Mg-doped polar orthorhombic HfO2 (Pca2₁) with Mg on 6.25% of cation sites and charge-compensating vacancies on 3.12% of O sites, (001) film at 0% biaxial strain, one quasi-random Hf30Mg2O62 cell, single domain, axis 1 the long one and 3 along the polarization as counted from fluorite by r2SCAN+rVV10 (remark: not checked against measurements) => elastic constant C44 81 GPa, elastic constant C55 83 GPa, elastic constant C66 112 GPa
Sc-doped polar orthorhombic ZrO2 (Pca2₁) with Sc on 6.25% of cation sites and charge-compensating vacancies on 1.56% of O sites, (111) film at -2% biaxial strain, one quasi-random Zr30Sc2O63 cell, single domain, axis 1 the long one and 3 along the polarization as counted from fluorite by PBEsol (remark: not checked against measurements) => elastic constant C44 78 GPa, elastic constant C55 85 GPa, elastic constant C66 117 GPa
Dy-doped polar orthorhombic Hf0.5Zr0.5O2 (Pca2₁) with Dy on 6.25% of cation sites and charge-compensating vacancies on 1.56% of O sites, stress-free, one quasi-random Hf15Zr15Dy2O63 cell, single domain, axis 1 the long one and 3 along the polarization as counted from fluorite by HSE06 (remark: not checked against measurements) => elastic constant C44 88 GPa, elastic constant C55 75 GPa, elastic constant C66 113 GPa
Pca2_1 Hf0.5Zr0.5O2:(La,Si) with 6.25% La and 3.12% Si on the cation sublattice and 1.56% charge-compensating V_O on the O sublattice, stress-free, one quasi-random Zr15Hf14La2SiO63 cell, single domain, axis 1 the long one and 3 along the polarization as counted from fluorite by LDA (remark: not checked against measurements) => elastic constant C44 78 GPa, elastic constant C55 73 GPa, elastic constant C66 107 GPa
Cr-doped polar orthorhombic HfO2 (Pca2₁) with Cr on 18.8% of cation sites and charge-compensating vacancies on 4.69% of O sites, stress-free, one quasi-random Hf26Cr6O61 cell, single domain, axis 1 the long one and 3 along the polarization as counted from fluorite by PBEsol (remark: not checked against measurements) => elastic constant C44 77 GPa, elastic constant C55 49 GPa, elastic constant C66 86 GPa
Pca2₁ HfO2 with 3.12% Ti on the cation sites, stress-free, one quasi-random Hf31TiO64 cell, single domain, axis 1 the long one and 3 along the polarization as counted from fluorite by r²SCAN (remark: not checked against measurements) => elastic constant C44 95 GPa, elastic constant C55 88 GPa, elastic constant C66 134 GPa
In,Nb-codoped polar orthorhombic ZrO2 (Pca2₁) with 12.5% In and 12.5% Nb on the cation sites, stress-free, one quasi-random Zr24In4Nb4O64 cell, single domain, axis 1 the long one and 3 along the polarization as counted from fluorite by PBEsol (remark: not checked against measurements) => elastic constant C44 76 GPa, elastic constant C55 73 GPa, elastic constant C66 108 GPa
Mg-doped polar orthorhombic HfO2 (Pca2₁) with Mg on 3.12% of cation sites and charge-compensating vacancies on 1.56% of O sites, (001) film at +3% biaxial strain, one quasi-random Hf31MgO63 cell, single domain, axis 1 the long one and 3 along the polarization as counted from fluorite by PBEsol (remark: not checked against measurements) => elastic constant C44 75 GPa, elastic constant C55 43 GPa, elastic constant C66 86 GPa
polar orthorhombic (Pca21) HfO2 with La on 6.25% of the cation sites, Sc on 6.25% of the cation sites and compensating vacancies on 3.12% of the O sites, stress-free, one quasi-random Hf28La2Sc2O62 cell, single domain, axis 1 the long one and 3 along the polarization as counted from fluorite by PBEsol (remark: not checked against measurements) => elastic constant C44 81 GPa, elastic constant C55 72 GPa, elastic constant C66 104 GPa
Sr-doped polar orthorhombic HfO2 (Pca2₁) with Sr on 9.38% of cation sites and charge-compensating vacancies on 4.69% of O sites, stress-free, one quasi-random Hf29Sr3O61 cell, single domain, axis 1 the long one and 3 along the polarization as counted from fluorite by r2SCAN+rVV10 (remark: not checked against measurements; the polar phase is strongly distorted) => elastic constant C44 72 GPa, elastic constant C55 64 GPa, elastic constant C66 86 GPa
Zn-doped polar orthorhombic ZrO2 (Pca2₁) with Zn on 6.25% of cation sites and charge-compensating vacancies on 3.12% of O sites, stress-free, one quasi-random Zr30Zn2O62 cell, single domain, axis 1 the long one and 3 along the polarization as counted from fluorite by r2SCAN+rVV10 (remark: not checked against measurements) => elastic constant C44 67 GPa, elastic constant C55 68 GPa, elastic constant C66 88 GPa
Ni-doped polar orthorhombic HfO2 (Pca2₁) with Ni on 3.12% of cation sites and charge-compensating vacancies on 1.56% of O sites, stress-free, one quasi-random Hf31NiO63 cell, single domain, axis 1 the long one and 3 along the polarization as counted from fluorite by r²SCAN (remark: not checked against measurements) => elastic constant C44 90 GPa, elastic constant C55 85 GPa, elastic constant C66 124 GPa
polar orthorhombic (Pca21) ZrO2 with Sc on 3.12% of the cation sites and Cl on 1.56% of the anion sites, stress-free, one quasi-random Zr31ScO63Cl cell, single domain, axis 1 the long one and 3 along the polarization as counted from fluorite by PBEsol (remark: not checked against measurements) => elastic constant C44 79 GPa, elastic constant C55 82 GPa, elastic constant C66 117 GPa
Be-doped polar orthorhombic ZrO2 (Pca2₁) with Be on 3.12% of cation sites and charge-compensating vacancies on 1.56% of O sites, (111) film at -2% biaxial strain, one quasi-random Zr31BeO63 cell, single domain, axis 1 the long one and 3 along the polarization as counted from fluorite by LDA (remark: not checked against measurements) => elastic constant C44 85 GPa, elastic constant C55 96 GPa, elastic constant C66 127 GPa
Ca-doped polar orthorhombic Hf0.5Zr0.5O2 (Pca2₁) with Ca on 3.12% of cation sites and charge-compensating vacancies on 1.56% of O sites, (111) film at -1% biaxial strain, one quasi-random Zr16Hf15CaO63 cell, single domain, axis 1 the long one and 3 along the polarization as counted from fluorite by LDA (remark: not checked against measurements) => elastic constant C44 87 GPa, elastic constant C55 91 GPa, elastic constant C66 127 GPa
polar orthorhombic (Pca21) ZrO2 with N on 3.12% of the anion sites and compensating vacancies on 1.56% of the O sites, (001) film at -2% biaxial strain, Zr32O61N2 cell, single domain, axis 1 the long one and 3 along the polarization as counted from fluorite by PBEsol (remark: not checked against measurements) => elastic constant C44 79 GPa, elastic constant C55 89 GPa, elastic constant C66 127 GPa
polar orthorhombic (Pca21) HfO2 with In on 6.25% of the cation sites and compensating vacancies on 1.56% of the O sites, (001) film at +2% biaxial strain, one quasi-random Hf30In2O63 cell, single domain, axis 1 the long one and 3 along the polarization as counted from fluorite by PBEsol (remark: not checked against measurements) => elastic constant C44 80 GPa, elastic constant C55 66 GPa, elastic constant C66 97 GPa
polar orthorhombic (Pca21) Hf0.5Zr0.5O2 with Sb on 6.25% of the cation sites and compensating vacancies on 1.56% of the O sites, stress-free, one quasi-random Hf15Zr15Sb2O63 cell, single domain, axis 1 the long one and 3 along the polarization as counted from fluorite by r2SCAN+rVV10 (remark: not checked against measurements) => elastic constant C44 89 GPa, elastic constant C55 87 GPa, elastic constant C66 119 GPa
polar orthorhombic (Pca21) HfO2 with Ca on 3.12% of the cation sites and compensating vacancies on 1.56% of the O sites, (111) film at +1% biaxial strain, one quasi-random Hf31CaO63 cell, single domain, axis 1 the long one and 3 along the polarization as counted from fluorite by PBEsol (remark: not checked against measurements) => elastic constant C44 83 GPa, elastic constant C55 77 GPa, elastic constant C66 113 GPa
ZrO2 in the polar orthorhombic phase (space group Pca2_1, No. 29) with uncompensated V_O on 3.12% of O sites, (001) film at +2% biaxial strain, Zr32O62 cell, single domain, axis 1 the long one and 3 along the polarization as counted from fluorite by r²SCAN (remark: not checked against measurements) => elastic constant C44 80 GPa, elastic constant C55 65 GPa, elastic constant C66 98 GPa
Ba-doped polar orthorhombic Hf0.5Zr0.5O2 (Pca2₁) with Ba on 6.25% of cation sites and charge-compensating vacancies on 3.12% of O sites, stress-free, one quasi-random Hf15Zr15Ba2O62 cell, single domain, axis 1 the long one and 3 along the polarization as counted from fluorite by PBEsol (remark: not checked against measurements) => elastic constant C44 81 GPa, elastic constant C55 74 GPa, elastic constant C66 98 GPa
Y-doped polar orthorhombic HfO2 (Pca2₁) with Y on 6.25% of cation sites and charge-compensating vacancies on 1.56% of O sites, (111) film at -1% biaxial strain, one quasi-random Hf30Y2O63 cell, single domain, axis 1 the long one and 3 along the polarization as counted from fluorite by r²SCAN (remark: not checked against measurements) => elastic constant C44 92 GPa, elastic constant C55 86 GPa, elastic constant C66 126 GPa
polar o-HfO2 with 6.25% of the cations replaced by Sr, placed by filling adjacent cation planes normal to its b axis in turn, and 3.12% of the O sites vacant for compensation, stress-free, Hf30Sr2O62 cell, single domain, axis 1 the long one and 3 along the polarization as counted from fluorite by PBEsol (remark: not checked against measurements) => elastic constant C44 84 GPa, elastic constant C55 71 GPa, elastic constant C66 106 GPa
Pca2₁ Hf0.5Zr0.5O2 with 3.12% Te on the cation sites, stress-free, one quasi-random Zr16Hf15TeO64 cell, single domain, axis 1 the long one and 3 along the polarization as counted from fluorite by r²SCAN (remark: not checked against measurements) => elastic constant C44 91 GPa, elastic constant C55 88 GPa, elastic constant C66 124 GPa
polar orthorhombic (Pca21) HfO2 with La on 3.12% of the cation sites, Sc on 3.12% of the cation sites and compensating vacancies on 1.56% of the O sites, stress-free, one quasi-random Hf30LaScO63 cell, single domain, axis 1 the long one and 3 along the polarization as counted from fluorite by r²SCAN (remark: not checked against measurements) => elastic constant C44 92 GPa, elastic constant C55 85 GPa, elastic constant C66 122 GPa
polar orthorhombic (Pca21) ZrO2 with Fe on 12.5% of the cation sites and compensating vacancies on 3.12% of the O sites, stress-free, one quasi-random Zr28Fe4O62 cell, single domain, axis 1 the long one and 3 along the polarization as counted from fluorite by r²SCAN (remark: not checked against measurements; the polar phase is strongly distorted) => elastic constant C44 66 GPa, elastic constant C55 51 GPa, elastic constant C66 77 GPa
Ca-doped polar orthorhombic HfO2 (Pca2₁) with Ca on 6.25% of cation sites and charge-compensating vacancies on 3.12% of O sites, (001) film at +2% biaxial strain, one quasi-random Hf30Ca2O62 cell, single domain, axis 1 the long one and 3 along the polarization as counted from fluorite by r2SCAN+rVV10 (remark: not checked against measurements) => elastic constant C44 83 GPa, elastic constant C55 63 GPa, elastic constant C66 96 GPa
Sr-doped polar orthorhombic HfO2 (Pca2₁) with Sr on 3.12% of cation sites and charge-compensating vacancies on 1.56% of O sites, (001) film at +1% biaxial strain, one quasi-random Hf31SrO63 cell, single domain, axis 1 the long one and 3 along the polarization as counted from fluorite by LDA (remark: not checked against measurements) => elastic constant C44 90 GPa, elastic constant C55 87 GPa, elastic constant C66 121 GPa
Sc,Mo-codoped polar orthorhombic ZrO2 (Pca2₁) with 6.25% Sc and 3.12% Mo on the cation sites, stress-free, one quasi-random Zr29Sc2MoO64 cell, single domain, axis 1 the long one and 3 along the polarization as counted from fluorite by r²SCAN (remark: not checked against measurements) => elastic constant C44 83 GPa, elastic constant C55 73 GPa, elastic constant C66 113 GPa
polar orthorhombic (Pca21) Hf0.5Zr0.5O2 with Ga on 9.38% of the cation sites and V on 9.38% of the cation sites, stress-free, one quasi-random Hf13Zr13Ga3V3O64 cell, single domain, axis 1 the long one and 3 along the polarization as counted from fluorite by LDA (remark: not checked against measurements) => elastic constant C44 69 GPa, elastic constant C55 48 GPa, elastic constant C66 87 GPa
orthorhombic Pca2₁ ZrO2, (001) film at -2% biaxial strain, single domain, axis 1 the long one and 3 along the polarization as counted from fluorite by r²SCAN (remark: not checked against measurements) => elastic constant C44 90 GPa, elastic constant C55 98 GPa, elastic constant C66 143 GPa
polar orthorhombic (Pca21) Hf0.5Zr0.5O2 with Gd on 6.25% of the cation sites and compensating vacancies on 1.56% of the O sites, (001) film at +2% biaxial strain, one quasi-random Hf15Zr15Gd2O63 cell, single domain, axis 1 the long one and 3 along the polarization as counted from fluorite by LDA (remark: not checked against measurements) => elastic constant C44 82 GPa, elastic constant C55 72 GPa, elastic constant C66 103 GPa